## isolated W adatom on Mo(110) under 3% biaxial compressive strain
DFT (PBEsol) results
remark: the same calculation in r2SCAN+rVV10 missed its lab check on metal adatoms
adsorption energy from the free atom (negative if bound): -7.221 eV

## HfO2 (Pca21), interstitial Co
r2SCAN meta-GGA results
remark: a lower state may be missing
unpaired electrons (charge -3): 0.0

## bare AlN(10-10) surface, surface Al atom (bonded to H and 3 N; level with the adsorbate-free surface's top heavy atom) beside intact adsorbed SiHCl3, coverage 1.08 per nm²
HSE06 ΔSCF on r2SCAN+rVV10 geometries results
remark: its lab check passed, but had no case like this; partly dissociated, with a bond stretched by over 18%; its calibration, in a metal, may not carry over; at best metastable, as a reacted form is lower
core-level Al 2p3/2 binding energy (from the vacuum level of the adsorbate-free surface, calibrated to one measured line): 78.65 eV

## Si(100)(2×1)-Cl, one Cl atop each dimer atom, etch step (*Si)2(*SiCl)SiCl + Cl(g) → (*Si)2SiCl2 + *SiCl• (Cl• breaking the Si-Si dimer bond; biaxially strained by -2%), 1.14 nm² cell
rev-vdW-DF2//r2SCAN+rVV10 results
remark: r2SCAN+rVV10 missed its lab check on barriers; a barrierless path may exist; semilocal DFT tends to lower or remove radicals' barriers; the saddle may be that of another motion
reverse barrier (from an intermediate): 1.10 eV